Computed values

1. splitting of SiF₃-OAs(OH)₂ (model cluster for arsenic-doped oxide) at its Si–O bond with HF as the etchant in aqueous medium, microsolvated by 3 extra waters, 1 mol/L etchant, associative route: ωB97M-V/SMD//B3LYP-D4 (remark: this method missed its lab check; a structure keeps a stray imaginary mode) electronic energy of the fourth intermediate relative to the separated reactants (adduct) -53.1 kJ/mol